Simulation summary

Crystal & Symmetry & Method & Calculated absorption threshold measured from the band-gap energy [eV] & Direct absorption onset at α = 10 μm⁻¹ [eV] & α_dir(589 nm) [per μm] & Ideal PCE at 0.5 μm absorber thickness (direct transitions only) [%] \\
\hline
CeTl3Sb2Se6 & C2/m, no. 12 & r2SCAN+rVV10 shifted to the HSE06 gap & 1.10 & 2.52 & 0.36 & 12.8 \\